1. Mg7Y3 (#12): r²SCAN colour parameter L* 81, a* 2, b* 0.00, chroma (C*ab) 2
2. Co4YAs2 (#136): r²SCAN avg. Bader charge (Y) 1.71 e, avg. Bader charge (Co) 0.06 e, avg. Bader charge (As) -0.97 e
3. TiV2Fe (Immm): r²SCAN volume-normalized absorption cross section of a small nanosphere in water (400–700 nm) 9.1 μm²/μm³, volume-normalized absorption cross section of a small nanosphere in water (700–1350 nm) 3.0 μm²/μm³
4. CoZrGe (#129): r²SCAN d ln μ/d ln V of the magnetic moment μ 3.20, bulk modulus −V(∂P/∂V) 122 GPa
5. Al11IrSr (#12): r²SCAN 4d-projected local density of states at the Fermi level per eV per strontium atom 0.31, 5d-projected local density of states at the Fermi level per eV per iridium atom 0.35, 3p-projected local density of states at the Fermi level per eV per aluminum atom 0.23
6. In2ZnGeO6 (#146): r²SCAN density of states effective mass for electrons 0.22 m0, NC (300 K) 2.5e+18 cm^-3, energy separation to the next conduction band 3.66 eV, hole effective mass 2.9 m0, DOS effective mass m*_DOS (holes) 5.9 m0, valence band effective density of states Nv at 300 K 3.6e+20 cm^-3
7. Sn3Ti10Sb3 (#189): r²SCAN mean atomic volume 18.9 A^3/atom
8. ZnCs2Te2 (#72): r²SCAN+rVV10 ΔHf -1.08 eV/atom
9. Ga2InIr3 (#123): r²SCAN mean atomic volume 14.8 A^3/atom
10. copper aluminate (#8): r²SCAN ΔHf -2.52 eV/atom [experiment: CuAl2O4 (Fd-3m): formation enthalpy = -1823 kJ/mol (298 K)]
11. BaSbTe2F (P4/nmm): HSE06 calculated bandgap 0.27 eV
12. Sr6YCr(BO3)6 (R-3): r²SCAN+U bulk modulus divided by modulus of rigidity 1.84, longitudinal acoustic velocity 6.02 km/s, transverse sound velocity 3.38 km/s, average sound speed v_avg 3.76 km/s, Debye temperature 485 K, minimal lattice thermal conductivity (k_min) 1.3 W m-1 K-1
13. In2NbZr (#123): r²SCAN volume-normalized absorption cross section of a small nanosphere in water (400–700 nm) 14 μm²/μm³, volume-normalized absorption cross section of a small nanosphere in water (700–1350 nm) 6.9 μm²/μm³
14. RbGeTe3 (P-1): r²SCAN+rVV10 average Bader volume of Rb 30.1 Å3, average Bader volume of Ge 19.7 Å3, average Bader volume of Te 45.1 Å3
15. Mg5RhAg4 (P4/mmm): r²SCAN ρλ along the worst axis 12.5 ×10⁻¹⁶ Ω m²
16. Al4GaZn7 (#164): r²SCAN intensity reflection coefficient at 450 nm 85 %, intensity reflection coefficient at 550 nm 82 %, intensity reflection coefficient at 633 nm 82 %, intensity reflection coefficient at 650 nm 82 %
17. HfPtAl (P-62c): r²SCAN imaginary part of the dielectric constant due to interband transitions at 0.5 eV 24, imaginary part of the dielectric constant due to interband transitions at 0.75 eV 21, imaginary part of the dielectric constant due to interband transitions at 1 eV 25, imaginary part of the dielectric constant due to interband transitions at 1.25 eV 27, imaginary part of the dielectric constant due to interband transitions at 1.5 eV 28, imaginary part of the dielectric constant due to interband transitions at 2 eV 26
18. NiCm6Si2S14 (#143): r²SCAN shifted to the HSE06 gap n(0) 2.54, high-frequency dielectric constant 6.45, refractive index n (λ = 589 nm) 2.67, Δn (long-wavelength limit) 0.027, birefringence at 589 nm 0.032, constringence 14
19. AuNiLa2C (#123): r²SCAN 5d-projected local density of states at the Fermi level per eV per lanthanum atom 0.91, 4f-projected local density of states at the Fermi level per eV per lanthanum atom 0.12, 3d-projected local density of states at the Fermi level per eV per nickel atom 0.76, 5d-projected local density of states at the Fermi level per eV per gold atom 0.079, 2p-projected local density of states at the Fermi level per eV per carbon atom 0.34
20. Pt4TiSr2Ge3 (#115): r²SCAN incompressibility 114 GPa
21. Na4Ce3HoS8 (R-3m): r²SCAN net magnetic moment excluding Ho 4f moments 3 μB per formula unit, magnetic polarization J without the 4f moments of holmium 0.090 T
22. Pd6TaHf (#194): r²SCAN ΔHf -0.65 eV/atom
23. OsAg2KCl8 (#2): r²SCAN+rVV10 conduction-band effective mass at 6° from [110] 3.7 m0, electron effective mass along a direction 6° from the reciprocal axis c* 5.6 m0, conduction-band effective mass at 12° from [1−10] 19 m0
24. SrCs2I2Cl2 (#139): r²SCAN shifted to the HSE06 gap+SOC n(0) 1.72, high-frequency dielectric constant 2.95, refractive index n (λ = 589 nm) 1.75, Δn (long-wavelength limit) 0.029, birefringence at 589 nm 0.033, constringence 30